Sr3CaFe4O12 in P4/mmm, Cu_{Fe} defect, 1 in 8; DFT-r2SCAN (remark: doubtful); a-axis length: 5.384 angstrom; cell parameter along the c axis: 7.616 angstrom; average distance from the impurity site to the 6 nearest atoms: 1.985 angstrom; relative change in volume per atom: -0.027 %